DD-PBE0 on HSE06 geometries run on BN (F-43m, cubic), vanadium incorporated on the B sublattice, charge -1, spin 3/2, about C3v symmetry, nucleus: B with 4 N at 1.51 to 1.59 Å, 2.6 Å from the atom with the most spin, mean of 6 alike finished: isotropic hyperfine parameter a for ¹¹B = 5.20 MHz, dipolar hyperfine coupling T of ¹¹B (A∥ = a_iso + 2T) = 1.05 MHz, nuclear quadrupole coupling constant of ¹¹B = -0.50 MHz, integrated spin magnetization in the atom's Voronoi volume = 0.018 electrons